First-principles data

According to HSE06-D3(BJ)//r²SCAN+rVV10, the reaction Al (adatom) + Ga (top layer) → Al (top layer) + Ga (adatom) (incorporation of an adatom) on clean (110)-oriented GaSb surface (1.58 nm² surface cell) (remark: not checked against measurements) has an incorporation energy (negative if favorable) of -0.39 eV.
According to rev-vdW-DF2//r²SCAN+rVV10, the reaction Be (adatom) + Ga (top layer) → Be (top layer) + Ga (adatom) (incorporation of an adatom) on adsorbate-free GaP(110) (1.25 nm² supercell) (remark: not checked against measurements) has an incorporation energy, negative if favourable of -1.35 eV.
At the HSE06-D3(BJ)//r²SCAN+rVV10 level, the reaction Bi (adatom) + Sb (top layer) → Bi (top layer) + Sb (adatom) (incorporation of an adatom) on clean (110)-oriented GaSb surface (1.58 nm² surface cell) (remark: not checked against measurements) shows an incorporation energy (negative if favorable) of 0.24 eV.